* Ti2Ru3Sb2 (space group R3m), (11-20) surface, 4.4 Å film: PBEsol E_vac − E_CBM 4.1 eV
* LaLu₂AlO₆(110) slab (space group #31), 9.3 Å film: HISS computed Eg (direct) 4.196 eV
* PtPdCu2, (110) film, about 8 Å thick, with Ag for the outermost Cu: r2SCAN electron work function 4.8 eV
* Hf₂WTiO₈(100) slab (space group #44), 10.0 Å film: PET-OMat-S (machine-learned potential) surface energy γ 1.0 J m-2
* RhTeBr (space group P21/m): rVV10 (remark: doubtful: the gap is so narrow that the bands may be inverted) electron effective mass 0.35 m_0
* Na₆CdGe₂ (space group #12): PBEsol DOS within ~0.2 eV of EF 0.138 states/eV per atom, isotropic shear modulus μ (Hill approximation) 8.72 GPa, Hill-averaged Young's modulus 22.41 GPa, ν_VRH 0.284, vL (polycrystal) 3.209 km/s, aggregate shear-wave velocity VS 1.762 km/s
* Sc₅CN₄ (space group #87): PBEsol V/N 11 Å³ per atom
* Sr₂Zn₆Ga₃, (10-10) slab, about 13 Å thick (on the ordered crystal's own axes), with In for the outermost Ga: HSE06 DOS within ~0.2 eV of EF 0.310 states/eV per atom
* Au₆CuIn₂ (space group #136): AM05 (remark: doubtful: it includes the strain energy of another functional's geometry) E_f -0.1 eV/atom
* MgCd2Te3 (space group P21), neutral Cd vacancy (site 1 of 2), 24-atom cell, from the pure elements: MACE-MPA-0 (machine-learned potential) formation enthalpy 1.8 eV
* Sc₆AlN₇ (space group #148), O substitutional on N (O_N) (next to 6 Sc), 1 in 14: PBEsol (remark: doubtful) substitution energy E_sub -3.1 eV
* Ca₂Au₉Sn (space group #12): r²SCAN+SOC DOS within ~0.4 eV of EF 0.363 states/eV per atom
* Y₃Sc₃SiSe₃S₂ (space group #1): PBEsol computed bandgap 0.0 eV
* Pt2Al3 (space group P-3m1), Zn substituting for Al (11-fold site), 1 in 27: r²SCAN+rVV10 (remark: doubtful) substitution energy E_sub 0.9 eV
* Cr₄GeSe₈ (space group #216): r2SCAN DOS within ~0.4 eV of EF 0.286 states/eV per atom, spin polarization P close to the Fermi level 68.56 %, highest spin magnetic moment among all atomic sites 3.010 Bohr magnetons
* GaAl₃As₃Sb (space group #156), neutral As vacancy (V_As) (next to 3 Al and 1 Ga), 32-atom cell: DD-RSH-CAM (remark: doubtful) computed largest gap near EF 0.262 eV, computed gap between the highest occupied and lowest unoccupied levels 0.000 eV, total magnetic moment per cell 0.500 Bohr magnetons, highest spin magnetic moment among all atomic sites 0.044 Bohr magnetons
* Ca₅Ag₄Zn(101) slab (space group #123), 7.2 Å film: PET-OMat-S (machine-learned potential) surface energy γ 0.6 J m-2
* IrSnSe4 (space group C2/m): r²SCAN+D3(BJ) V/N 23 Å³ per atom
* AgCd2AlS4 (space group I-42m): r²SCAN+D3(BJ)-ATM electron effective mass 0.21 m_0
* Co₂Al₅ (space group #194), Pb substitutional on Co (Pb_Co) (12-fold site), 1 in 8: PBEsol substitution energy E_sub 5.1 eV
* Sn₂Pt₂S₅Se₃ (space group #6), Sb substitutional on S (Sb_S) (site 2 of 5), 1 in 10: optB88-vdW computed gap between the highest occupied and lowest unoccupied levels 0.000 eV
* Nb₅Ge₃ (space group #69), Ir substitutional on Ge (Ir_Ge) (10-fold site), 1 in 12: r2SCAN DOS within ~0.4 eV of EF 0.433 states/eV per atom
* Ca₂Pt₄GaSn₃ (space group #115), neutral H interstitial (Hᵢ), 30-atom cell, from the pure elements: PET-OMat-S (machine-learned potential) formation enthalpy 0.1 eV
* CoAl7 (space group P2/m), Ga substituting for Al (site 2 of 5), 1 in 28: r2SCAN unit-cell parameter a 4.675 Å, unit-cell edge length b 2.813 Å, c-axis length 9.057 Å, average distance from the impurity site to the 12 nearest atoms 2.827 Å, volumetric strain based on volume per atom 0.088 %